DFT (r2SCAN) gives an In atom (bonded to 4 O; 2.68 Å from the defect) at an O vacancy holding two H (charge +2; as one H on metal and a hydroxyl; the missing O was bonded to 2 Ga and 1 Zn; nearest metals Ga at 1.9 Å, Ga at 1.9 Å, Zn at 2.6 Å, In at 3.6 Å and Ga at 3.8 Å) in InGaZnO₄ (amorphous, low density, 5.24 g/cm³) (remark: such values missed their lab check, which had only other elements; a learned potential made the glass) a quadrupole coupling C_Q of ¹¹⁵In of 229 MHz and a field-gradient asymmetry η of 0.84.